Calculated properties

Ba6SrBi3F8 (P4/mmm) (wavelength: 633, thickness: 10) was studied in GGA-PBEsol, where its lowest of the three principal plasma energies equals 0.04 eV, its intermediate principal plasma energy normalized to the largest equals 1, its transparency bandwidth above the lowest plasmon energy equals 1.11 eV, its reflectance at 633 nm equals 28 %, its −ε′/ε″ (633 nm) equals 0.00 and its lightness index L* equals 39.

Within r²SCAN, VNiTeBr2 (P-3m1, #164) (wavelength: 555, thickness: 200) is found to have a lowest of the three principal plasma energies of 0.03 eV, an intermediate principal plasma energy normalized to the largest of 0.98, a reflectance at 555 nm of 17 %, a −ε′/ε″ (555 nm) of 0.00, a lightness index L* of 48 and a color coordinate a* of 10.

Ga3In2O7 (P63/mmc, #194) was studied in r²SCAN, where its lowest of the three principal plasma energies equals 1.09 eV, its intermediate principal plasma energy normalized to the largest equals 1, its flat-surface solar absorptance equals 57 %, its daylight transmittance at a film thickness of 10 nm equals 98 %, its −ε′/ε″ (633 nm) equals 0.00 and its reflectance at 633 nm equals 6 %.

Within r2SCAN+rVV10, HfGaN2 (P3m1, #156) is found to have a lowest of the three principal plasma energies of 1.81 eV, an intermediate principal plasma energy normalized to the largest of 1, a flat-surface solar absorptance of 52 %, a daylight transmittance at a film thickness of 10 nm of 56 %, a −ε′/ε″ (633 nm) of 0.10 and a reflectance at 633 nm of 49 %.